Simulation summary

- Cs2Ga2As2O, film, in (110) orientation,, approximately 8 Å thick, indexed in the ordered unit cell, with Tl on the outermost Cs sites: DFT-HSE06 EA 2.90 eV
- TlPS3(110) in Immm, 5.1 Å thin film: DFT-HSE06 EA 3.29 eV
- RuSeTe in P213, (001) surface, 9.2 Å film: HISS EA 3.86 eV
- LaYP2(10-10) in R-3m, 10.6 Å thin film: vdW-DF-C09 EA 3.18 eV
- MgTe in R-3m, free-standing 2D crystal, 1 ML: DFT (LDA) EA 3.27 eV
- AgIn2SbTe2(010) in Cmc21, 11.8 Å thin film: r²SCAN+D4 EA 3.97 eV
- ZnPSeS2, neutral antisite selenium on the sulfur sublattice in a sheet, 30-atom supercell: DFT-HSE06 EA 3.46 eV
- Cd3HgS2Te2 in P3m1, (11-20) surface, 4.4 Å film: AM05 EA 3.21 eV
- SrMg2As2 in P-3m1, (10-11) surface, 10.1 Å film: DFT-r2SCAN EA 2.08 eV
- CsHO(100) in Pnma, 6.6 Å thin film: r²SCAN+rVV10 EA 0.51 eV
- NaIBr2(11-20) in P63/mmc, 6.9 Å thin film: DFT-r2SCAN EA 4.37 eV
- Ge2SeTe, sheet, under +0.75% of biaxial strain in its plane: TASK (remark: doubtful) EA 3.12 eV
- GaAlNSb(010) in Cc, 3.7 Å thin film: DFT (LDA) EA 3.83 eV
- baddeleyite TiO2(010), 7.3 Å thin film: DFT-HSE06 EA 3.30 eV [observed: TiO2 (phase not stated): electron affinity = 4 eV]
- scheelite-type LiBiF4(101), 4.8 Å thin film: DFT (LDA) EA 2.05 eV
- GaNbO4(110) in I41md, 7.0 Å thin film: DFT-r2SCAN EA 4.72 eV
- RuB in I41md, (110) surface, 4.0 Å film: DFT-r2SCAN EA 4.93 eV
- ZnO(001) in Pnma, 7.8 Å thin film: DFT-PBEsol EA 4.05 eV [observed: ZnO (P63mc): electron affinity = 4.3 eV]
- GdNbO4 in I41/a, (101) surface, 14.2 Å film: DFT-PBEsol EA 2.49 eV
- Sr2Bi2O2Te3 in C2/m, (010) surface, 8.5 Å film: HISS+SOC EA 3.29 eV
- CaNbO4(110) in P-1, 7.5 Å thin film: DFT-HSE06 EA 2.41 eV
- LiO in Pnma, (010) surface, 9.8 Å film: r²SCAN+rVV10 EA 2.86 eV
- SrNiH6(11-20) in R-3m, 7.0 Å thin film: r²SCAN+rVV10 EA 3.47 eV
- NbVO5(010) in P21/m, 3.7 Å thin film: HISS EA 4.16 eV